Simulation summary

TlYSSe(11-20) (space group P63mc), 4.0-Å-thick slab by r²SCAN => surface energy γ 0.5 J/m2
Al4GaCo5(110) (space group P4/mmm), 8.0-Å-thick slab by vdW-DF3-opt2 (remark: doubtful: it includes the strain energy of another functional's geometry) => surface energy γ 2.3 J/m2
IrCo5Al6 (space group Cmmm), (010) surface, 6.1 Å film by PET-OMat-S (machine-learned potential) => surface energy γ 2.1 J/m2
PdIr2Y4(10-11) (space group R-3m), 8.2-Å-thick slab by rMS-RPBEl (remark: doubtful: it includes the strain energy of another functional's geometry) => surface energy γ 1.3 J/m2